formula & space group & case & functional & remark & substitution energy [eV] \\
\hline
ordered Hf0.5Zr0.5B2 & P6/mmm, No. 191 & Na_Zr defect, 1 in 4 & PET-MAD-S 1.6 (machine-learned potential) & - & 3.9 \\
Ga4NP2As & Pm, No. 6 & Se_N defect, 1 in 4 & PET-OMAD-S (machine-learned potential) & - & -1.1 \\
Ga3Fe & P42/mnm, No. 136 & Sc_Ga defect (2-fold site), 1 in 24 & HSE06 & doubtful: it includes the strain energy of another functional's geometry & 0.0 \\
PbSnSeTe & R-3m & Br substituting for Te (next to 6 Sn), 1 in 8 & PBEsol & - & -0.2 \\
Ga8Te3Se4S & P1 & Br substituting for Te (site 1 of 3), 1 in 6 & HSE06+D3(BJ) & doubtful: it includes the strain energy of another functional's geometry & 0.7 \\
Mg4Sc5Au & P4/mmm & Mn substituting for Mg (8-fold site), 1 in 16 & PBEsol & - & 0.1 \\
WP2 & Cmc21, No. 36 & Ca_W defect, 1 in 12 & MACE-MPA-0 (machine-learned potential) & - & 1.9 \\
WCa2O5 & C2, No. 5 & Cd_Ca defect, 1 in 8 & PBEsol & - & 4.6 \\
Sn3Ge8Si3 & Cm, No. 8 & In_Ge defect (site 5 of 8), 1 in 16 & BEEF-vdW & doubtful: it includes the strain energy of another functional's geometry & 0.4 \\
OsRbCsO4 & I-4, No. 82 & Ca_Rb defect, 1 in 4 & PBEsol & - & -1.4 \\
β-PbO & - & Ir_Pb defect, 1 in 16 & PET-OMat-S (machine-learned potential) & doubtful: it includes the strain energy of another functional's geometry & 3.4 \\
Rb2TaSCl5 & I4mm & N substituting for S, 1 in 4 & r2SCAN & - & 3.1 \\
TaLu3O7 & C2221, No. 20 & Ti_Lu defect (7-fold site), 1 in 12 & r2SCAN & - & 2.5 \\
Co6ZrGe6 & Immm, No. 71 & As_Ge defect (site 3 of 3), 1 in 12 & r2SCAN & - & 0.1 \\
Nb4VO12 & P1, No. 1 & Ti_Nb defect (site 2 of 4), 1 in 8 & PBEsol & - & -0.7 \\
SnCdP2 chalcopyrite & - & Mo_Cd defect, 1 in 8 & MACE-MPA-0 (machine-learned potential) & - & 1.1 \\